When a surface Ni atom (bonded to 4 Si, and to Cl of the adsorbate; 0.1 Å above the adsorbate-free surface's top heavy atom) beside intact adsorbed Si2Cl6 on bare (010) surface of NiSi (space group Pnma, b < a and b < c) (coverage 0.89 per nm²) is calculated with r²SCAN ΔSCF on r²SCAN+rVV10 geometries (remark: its lab check passed, but had no case like this; the thin slab distorts; the surface is metastable, as it has a lower form; at best metastable, as a reacted form is lower), the Ni 2p3/2 BE shift from the substrate signal is -0.87 eV, the Ni 2p3/2 CLS in the initial-state approximation, relative to the substrate peak is -0.89 eV and the Ni 2p3/2 XPS shift due to final-state effects, measured from the substrate's own peak is 0.02 eV.